{"compound": "Ga2CaSiPN3", "space_group": "Cm", "method": "OFR2", "CBM effective mass [mₑ]": 0.23}
{"compound": "Zn2Mg2Se3Te", "space_group": "R3m", "method": "HSE06", "CBM effective mass [mₑ]": 0.17}